- Bi2AgPt (P-3m1, trigonal): r2SCAN+SOC near-Fermi-level density of states (DOS, window half-width ≈ 0.2 eV) 0.399 states/eV per atom, average v_F 6.109 10⁵ m/s
- Rh2CaB2 (010) (Fddd, orthorhombic), film 9.2 angstroms in thickness: r2SCAN+SOC near-Fermi-level density of states (DOS, window half-width ≈ 0.2 eV) 0.361 states/eV per atom
- CoTi (001) (Cmcm, orthorhombic), film 4.0 angstroms in thickness: HSE12 near-Fermi-level density of states (DOS, window half-width ≈ 0.2 eV) 0.442 states/eV per atom
- Zn4AgAu2 (R-3m, rhombohedral): r²SCAN near-Fermi-level density of states (DOS, window half-width ≈ 0.2 eV) 0.259 states/eV per atom
- Bi3SbTe2 (010) (C2/c, monoclinic), film 7.0 angstroms in thickness: HSE06 near-Fermi-level density of states (DOS, window half-width ≈ 0.2 eV) 0.415 states/eV per atom
- Al3Mn4, (001) slab, slab thickness ca. 10 Å, Miller indices {100} referred to the underlying cubic lattice: TASK near-Fermi-level density of states (DOS, window half-width ≈ 0.2 eV) 0.868 states/eV per atom
- ThPt2B2C (I4/mmm), (100) surface, 5.7 Å film: PBEsol near-Fermi-level density of states (DOS, window half-width ≈ 0.2 eV) 0.591 states/eV per atom
- AlZnV4C2 (11-20) (P-6m2, hexagonal), film 7.2 angstroms in thickness: LDA near-Fermi-level density of states (DOS, window half-width ≈ 0.2 eV) 0.855 states/eV per atom
- AuAgIn (P4/nmm), (100) surface, 8.9 Å film: LDA (remark: doubtful) near-Fermi-level density of states (DOS, window half-width ≈ 0.2 eV) 0.308 states/eV per atom
- CrTiC (11-20) (R3m, rhombohedral), film 10.3 angstroms in thickness: r²SCAN near-Fermi-level density of states (DOS, window half-width ≈ 0.2 eV) 0.806 states/eV per atom
- Hf2Ni3CuAl2 (P3m1), (11-20) surface, 4.1 Å film: LDA near-Fermi-level density of states (DOS, window half-width ≈ 0.2 eV) 0.812 states/eV per atom
- MgZr2Sn (I4/mmm), (100) surface, 4.3 Å film: MS1 near-Fermi-level density of states (DOS, window half-width ≈ 0.2 eV) 1.630 states/eV per atom
- SnAg4Au (010) (Amm2, orthorhombic), film 9.2 angstroms in thickness: r²SCAN near-Fermi-level density of states (DOS, window half-width ≈ 0.2 eV) 0.288 states/eV per atom
- PdPtSi (010) (Amm2, orthorhombic), film 3.7 angstroms in thickness: r²SCAN near-Fermi-level density of states (DOS, window half-width ≈ 0.2 eV) 0.416 states/eV per atom
- PtTa8 (100) (I4/mmm, tetragonal), film 14.4 angstroms in thickness: r²SCAN near-Fermi-level density of states (DOS, window half-width ≈ 0.2 eV) 0.871 states/eV per atom
- Ni2CoFe2 (10-11) (R-3m, rhombohedral), film 6.4 angstroms in thickness: PBEsol near-Fermi-level density of states (DOS, window half-width ≈ 0.2 eV) 1.171 states/eV per atom, degree of spin polarisation around E_F -68.68 %, max. atomic spin moment m_s 2.851 Bohr magnetons
- Al2MnCr, (110) slab, slab thickness of about 10 Å: HISS near-Fermi-level density of states (DOS, window half-width ≈ 0.2 eV) 0.211 states/eV per atom
- MgScNi (Cmcm), (001) surface, 7.5 Å film: HSE06 near-Fermi-level density of states (DOS, window half-width ≈ 0.2 eV) 0.690 states/eV per atom
- Al2GaCuRh2Hf3 (010) (Amm2, orthorhombic), film 12.4 angstroms in thickness: r²SCAN near-Fermi-level density of states (DOS, window half-width ≈ 0.2 eV) 0.527 states/eV per atom
- MoTaS3Se (Cm, monoclinic): r2SCAN+D3(BJ) near-Fermi-level density of states (DOS, window half-width ≈ 0.2 eV) 0.478 states/eV per atom
- BaTeSe (Imm2, orthorhombic): PBEsol near-Fermi-level density of states (DOS, window half-width ≈ 0.2 eV) 0.185 states/eV per atom
- Ni5Ru (010) (Pmmn, orthorhombic), film 3.7 angstroms in thickness: HSE06 near-Fermi-level density of states (DOS, window half-width ≈ 0.2 eV) 0.178 states/eV per atom, degree of spin polarisation around E_F -13.51 %, max. atomic spin moment m_s 1.717 Bohr magnetons
- NbScGe, (001) slab, approximately 7 Å thick, indexed in the ordered unit cell, with Sb on the outermost Sc sites: WC (remark: doubtful) near-Fermi-level density of states (DOS, window half-width ≈ 0.2 eV) 0.468 states/eV per atom
- iron chromium sulfide (001) (C2/m, monoclinic), film 10.2 angstroms in thickness: PBEsol near-Fermi-level density of states (DOS, window half-width ≈ 0.2 eV) 0.673 states/eV per atom, degree of spin polarisation around E_F 31.36 %, max. atomic spin moment m_s 2.552 Bohr magnetons